Computed values

alpha-SnO [P4/nmm], vacancy of O, net spin 0 μB at charge +2 and 1 μB at charge +1 by DD-r2SCAN (remark: one charge is never the lowest (negative U); from an extrapolated curve; such barriers missed their lab check, and real ones can be far lower) → classical capture barrier from the configuration-coordinate curves (electron capture at charge +2) 0.00 eV, Marcus capture barrier (electron capture at charge +2) 0.00 eV, Marcus capture barrier (hole capture at charge +1) 0.02 eV
SiH3N(CH3)2* → N(CH3)2* + SiH3* on silicon-terminated C54-TiSi2(111) with 8.8 preadsorbed Si atoms/nm², simulation cell of 1.36 nm² in the surface plane by r2SCAN+rVV10//rev-vdW-DF2 (remark: not checked against measurements) → reaction energy (each species adsorbed separately) -0.28 eV
gas-phase dissociative electron attachment e⁻ + Fe(acac)3 → Fe(acac)2⁻ + acac, acac: acetylacetonato by PBE0-D3(BJ)//ωB97X-D3(BJ) (remark: not checked against measurements) → thermochemical threshold energy at 0 K 1.92 eV
CO on bare t-W2N(001) (β-Mo2N structure type), not dissociated, surface concentration 0.68E14 cm-2 by vdW-DF2 (remark: the same calculation in r2SCAN+rVV10 missed its lab check; the surface is metastable, as it has a lower form) → adsorption energy (negative if bound) -1.72 eV